First-principles data

MoPt2Si3 [Pmc21, #26], r2SCAN cell and atomic positions, with b > c > a; r2SCAN + Boltzmann transport with a constant relaxation time (remark: this method missed its lab check on Hall coefficients for a constant mean free path; so anisotropic that a polycrystal's value can lie far from the mean); normal Hall coefficient at 295 K (low field along a, negative for n-type conduction) -6.26 ×10⁻¹⁰ m³/C; initial slope dρ_H/dB of the ordinary Hall resistivity for B ∥ b at 295 K (negative if electron-like) 1.53 ×10⁻¹⁰ m³/C; weak-field ordinary Hall constant at 295 K for a c-axis field (positive if hole-like) 1.55 ×10⁻¹⁰ m³/C; 295 K ordinary Hall coeff. (low field, avg. over directions, − for electrons, + for holes) -1.06 ×10⁻¹⁰ m³/C
a-Si2N2O with NH2, OH and NH surface densities of 1.7, 3.4 and 3.4 nm⁻², reaction Ru(tmm)(CO)3 → Ru(tmm)(CO)2* + CO (Ru(tmm)(CO)3 = tricarbonyl(trimethylenemethane)ruthenium), supercell area 1.18 nm², p_gas = 10 Pa; transition-state theory on rev-vdW-DF2//r2SCAN+rVV10 (remark: this method missed its lab check on sticking probabilities; its edge-sharing tetrahedra may be unusually reactive; one patch of a glass that a learned potential made; the slab has a lower form; with estimated vibrations); log10(r_net / s⁻¹) per site at 150 °C, competing reactions neglected -13.0; log10(r_net / s⁻¹) per site at 250 °C, competing reactions neglected -10.5; log10(r_net / s⁻¹) per site at 350 °C, competing reactions neglected -8.8; log10(r_net / s⁻¹) per site at 450 °C, competing reactions neglected -7.6
Ru(0001), with a quarter layer of O in hcp hollows (2×2), Ta atom (bonded to 5 F, and to O of the surface) of intact adsorbed TaF5, coverage 0.99 per nm²; r2SCAN ΔSCF on r2SCAN+rVV10 geometries (remark: its lab check passed, but had no case like this; its calibration, in a metal, may not carry over; less sure for a transition metal in a compound); Ta 4f7/2 binding energy (referenced to the Fermi level, calibrated to one measured line) 26.60 eV
0.25 ML O(fcc)/Ir(111)-(2×2), surface Ir atom (bonded to 9 Ir, and to Cl of the adsorbate; 1.2 Å below the adsorbate-free surface's top heavy atom; one of 3 alike) beside reacted Cl2 (split into 2 × Cl (on Ir)), at a coverage of 0.98/nm²; PBEsol ΔSCF on r2SCAN+rVV10 geometries (remark: other products may be lower); Ir 4f7/2 binding energy (referenced to the Fermi level, calibrated to one measured line) 60.64 eV; Ir 4f7/2 chemical shift referenced to the substrate's own Ir 4f7/2 line -0.16 eV
AlMe3 adsorbed on amorphous SiO2 with 2.1 OSiMe3 and 2.1 OH per nm², molecular adsorption, coverage 0.69 nm⁻²; rev-vdW-DF2//r2SCAN+rVV10 (remark: not checked against measurements; distant slab atoms move, so it may depend on the cell's size; one small patch, and a learned potential made the glass; the surface is metastable, as it has a lower form); adsorption energy referenced to half a gas-phase Al2Me6 dimer -0.49 eV
gas-phase dissociation SnCl3(OtBu) → SnCl2(OtBu) + Cl; PBE0-D3(BJ)//ωB97X-D3(BJ) (remark: not checked against measurements); energy required to break the bond at T = 0 K 3.53 eV
H3PO4-induced splitting of In(OH)2(H2O)-SbH2 (InSb model cluster) at its In–Sb bond under aqueous conditions, 3 additional explicit H₂O, etchant at 1 mol L⁻¹, path starting with binding of the new group at the metal center; LC-ωPBE-D3(BJ)/SMD//B3LYP-D4 (remark: this method missed its lab check; the metal has fewer neighbors than in many solids, so may react far more easily than its film; the metal may hold too few waters; ωB97M-V's barriers on metals are below measured ones); Gibbs free energy barrier at 25 °C (largest rise from the reactants or any preceding minimum) 100.2 kJ mol⁻¹; log10 of the reaction rate per bond in 1/s from the Eyring equation at 25 °C with 1 M etchant -4.8
hydroxylated β-Ga2O3(010) surface with 5.8 terminal and 5.8 bridging OH groups per nm², surface O atom (bonded to Ga, and to Si of the adsorbate; accepting 2 H bonds from O; 0.5 Å below the adsorbate-free surface's top heavy atom) beside the adsorbed product of the step O-H* + SiMe3(NMe2) → O-SiMe3* + HNMe2, at a coverage of 0.73/nm²; HSE06 ΔSCF on r2SCAN+rVV10 geometries (remark: its lab check passed, but had no case like this; the product may have lower forms); binding energy Eb of the oxygen 1s level with respect to the vacuum level of the surface without adsorbates (calibrated to one measured line) 535.68 eV; O 1s chemical shift referenced to the substrate's own O 1s line -0.08 eV
the 180° domain wall on (100) in polar orthorhombic (Pca21) ZrO2, with the tetragonal pattern reversed and the polar layers in register, strained across the polar axis by 0% along a and -3% along b; HSE06 on r2SCAN+rVV10 geometries (remark: not checked against measurements); DW energy 197.6 mJ/m²; Eb for moving the whole wall by one step via oxygen crossing the cation plane 36.6 mJ/m²
vacancy-compensated Zr-doped rocksalt AlN (Zr on 18.8% and vacancies on 6.25% of all cation sites), fully relaxed, single Al36Zr9N48 SQS; r2SCAN (remark: the same calculation in r2SCAN+rVV10 missed its lab check); energy above the wurtzite phase 219.2 meV per formula unit
Si(100)-(2×1), with one Cl on each dimer atom, etch step (*Ge)(*Si)(*SiCl)SiCl + Cl2(g) → (*Ge)(*Si)SiCl2 + *SiCl2 (Cl2 breaking the Si-Si dimer bond; Ge in place of one of the site's Si neighbours), 1.18 nm² cell; ωB97M-V//r2SCAN+rVV10 (remark: not checked against measurements); E_ads before reaction (negative = bound) -0.17 eV; energy of the product relative to the separated reactants -1.85 eV
the aqueous cleavage of the Si-Si bond of Si(SiH3)2(OH)-SiH3 (a cluster model of silicon) by F⁻, 6 further explicit waters, etchant at 1 mol/L, associative path; ωB97M-V/SMD//B3LYP-D4 (remark: this method missed its lab check); ΔG(separated reactants → reactant complex) at 25 °C 14.2 kJ mol⁻¹; free energy of the Si–F bond-forming transition state TS1 relative to the isolated reactants at 25 °C 44.3 kJ mol⁻¹; Gibbs energy change from the separated reactants to the first intermediate (adduct) at 25 °C 27.8 kJ mol⁻¹; ΔG of the second intermediate vs. separated reactants (bond broken, new group bound to the center, 25 °C) 51.7 kJ mol⁻¹; ΔG of the product complex vs. separated reactants (25 °C) -70.7 kJ mol⁻¹
a-InGaZnO (In:Ga:Zn = 1:1:2), O atom (bonded to 1 In, 1 Ga and 1 Zn; 2.69 Å from the defect) at interstitial H (charge +1; as a hydroxyl; nearest metals Ga at 2.4 Å, Zn at 2.5 Å, Zn at 2.6 Å, Zn at 2.8 Å and Ga at 2.9 Å); r2SCAN (remark: such values missed their lab check; a learned potential made the glass; the sign means little, as η is near 1); nuclear quadrupole coupling constant C_Q of ¹⁷O 3.65 MHz; asymmetry parameter of the nuclear quadrupole interaction 0.98
CuAu-type In0.5Ga0.5As, Ga antisite on the As site (GaAs), total spin moment of 0 μB in the 0 charge state and 1 μB in the -1 charge state; DD-r2SCAN (remark: such values missed their lab check); E_opt (vertical), electron photoionization to the conduction band from charge -1 0.30 eV; vertical emission energy for radiative capture of a hole by the defect in charge state -1 0.35 eV
gas-phase reaction GaMe2(OEt) → GaMe(OEt) + Me; ωB97M(2)//PBE0-D3(BJ) (remark: not checked against measurements); BDE at 298 K 317.8 kJ mol⁻¹
Er-doped polar orthorhombic Hf0.5Zr0.5O2 (Pca2₁) with Er on 12.5% of cation sites and charge-compensating vacancies on 3.12% of O sites, 0 GPa, Hf14Zr14Er4O62 quasirandom supercell, single configuration, single domain, 1-axis on the long axis, 3-axis on the polarization vector as defined from cubic fluorite; HSE06 (remark: not checked against measurements); e31 -0.17 C m⁻²; e32 -0.99 C m⁻²; e15 0.16 C m⁻²; e24 0.66 C m⁻²